Simulation summary

* Mg4CdS5 (R3m): PBEsol ΔEf -1.26 eV per atom
* Mn2Bi2BaO8 (R-3): PBE+U ΔEf -1.82 eV per atom
* GaB2Sb2P (Amm2): r2SCAN+rVV10 ΔEf 0.62 eV per atom
* Sn3HfS3Se5 (P3m1): r2SCAN+rVV10 (remark: doubtful: it includes the strain energy of another functional's geometry) ΔEf -0.78 eV per atom